Within DFT-PBEsol, P<sub>Si</sub> (site 7 of 10) in triclinic tin silicide (Sn<sub>2</sub>Si<sub>5</sub>) (space group No. 1) (sublattice concentration 1/20) is found to have an average DOS within approximately ±0.4 eV of the Fermi level of 0.214 states/eV per atom.
cubic indium tin bismuth antimonide (In<sub>4</sub>Sn<sub>4</sub>Bi<sub>3</sub>Sb) (space group No. 215) was studied in DFT-HSE06 (remark: doubtful), where its average DOS within approximately ±0.4 eV of the Fermi level equals 0.227 states/eV per atom.
Within r2SCAN+rVV10, V<sub>Zn</sub><sup>×</sup> (site 2 of 3) in orthorhombic strontium zinc silicide (Sr<sub>4</sub>Zn<sub>3</sub>Si) (space group No. 25) (simulation box of 32 atoms) is found to have an average DOS within approximately ±0.4 eV of the Fermi level of 0.739 states/eV per atom.
Sn substituting for In in Pd8In2Bi (space group Cmmm) (1 in 6) was studied in HISS, where its average DOS within approximately ±0.4 eV of the Fermi level equals 0.186 states/eV per atom.
Within DFT-PBEsol, Li<sub>Mg</sub> in hexagonal magnesium copper germanide (Mg<sub>2</sub>Cu<sub>3</sub>Ge) (space group No. 194) (sublattice concentration 1/12) is found to have an average DOS within approximately ±0.4 eV of the Fermi level of 0.215 states/eV per atom.
tetragonal lanthanum scandium rhodium silicide (LaScRhSi<sub>2</sub>) (space group No. 119) was studied in DFT-HSE06, where its average DOS within approximately ±0.4 eV of the Fermi level equals 0.341 states/eV per atom.
A neutral Pd vacancy (next to 2 Au, 8 Pd and 2 Pt) in PtPd6Au (space group P4/mmm) (32-atom cell) was studied in r2SCAN+SOC, where its average DOS within approximately ±0.4 eV of the Fermi level equals 1.399 states/eV per atom.
MgLa2Ir4Si3 (space group C222) was studied in SG4, where its average DOS within approximately ±0.4 eV of the Fermi level equals 0.535 states/eV per atom.
Within DFT (LDA), monoclinic intermetallic OsRuRh<sub>8</sub> (space group No. 10) is found to have an average DOS within approximately ±0.4 eV of the Fermi level of 1.203 states/eV per atom and a ΔH<sub>mix</sub> relative to RuRh<sub>4</sub> (R-3m) and OsRh<sub>4</sub> (R-3m) of -2.065 meV per atom.
Within DFT-PBEsol, a neutral Ru-on-Mg antisite in MgTaRuCo (space group F-43m) (32-atom cell) is found to have an average DOS within approximately ±0.4 eV of the Fermi level of 0.518 states/eV per atom, a spin polarisation of the electronic states near the Fermi level of 3.55 %, a M<sub>tot</sub> per cell of 2.588 Bohr magnetons and a maximum local spin moment of 0.538 Bohr magnetons.
Within DFT (LDA), a neutral Sb-on-Ni antisite (next to 8 Ni and 4 Sb) in Ni6InSb (space group P4/mmm) (32-atom cell) (remark: doubtful: the average over energy may be far from the value at the Fermi level itself, and can even change the other way) is found to have an average DOS within approximately ±0.4 eV of the Fermi level of 0.649 states/eV per atom.
Hf4AuGaN2 (space group P-6m2) was studied in DFT-PBEsol, where its average DOS within approximately ±0.4 eV of the Fermi level equals 0.388 states/eV per atom.